## NaLaZr2O6 (Amm2)
revPBE results
hole mass (harmonic mean over directions): 1.518 m_e

## LiC (Immm), -1.5% (100) biaxial strain
GLLB-SC results
hole mass (harmonic mean over directions): 2.085 m_e

## MnTa2O6 (P42/mnm), on the lattice of MgTa2O6
DFT (PBE) results
remark: doubtful
hole mass (harmonic mean over directions): 1.586 m_e

## Cd2Zn3Se4Te (Imm2), -3% (001) biaxial strain
revPBE results
hole mass (harmonic mean over directions): 0.569 m_e
energy relative to the unstrained cell: 8.546 meV/atom
mean in-plane stress, positive in tension: -1.666 GPa

## ScInSi2O7 (C2/c)
DFT (PBE) results
hole mass (harmonic mean over directions): 2.721 m_e
energy relative to the C2 order: 3.007 meV/atom

## GeSiO4 (Pc)
DFT (PBE) results
hole mass (harmonic mean over directions): 2.573 m_e

## LaSb3O9 (C2221)
DFT (PBEsol) results
remark: doubtful
hole mass (harmonic mean over directions): 3.689 m_e

## YIn2AlN4 (I4/mmm)
DFT (r2SCAN) results
hole mass (harmonic mean over directions): 0.550 m_e

## Al2AsSb (P-4m2), -2% uniaxial strain along [100]
rVV10 results
hole mass (harmonic mean over directions): 0.183 m_e

## Zn4GeSiO8 (I-4), +4.5% uniaxial strain along [100], other dimensions held
DFT (PBE) results
remark: doubtful
hole mass (harmonic mean over directions): 4.866 m_e

## Bi3GaO6 (R3)
DFT (r2SCAN) results
remark: doubtful
hole mass (harmonic mean over directions): 1.143 m_e

## K2SeBr6 (Fm-3m), under uniaxial strain of -0.5% in the [110] direction
DFT (r2SCAN) results
remark: doubtful
hole mass (harmonic mean over directions): 1.070 m_e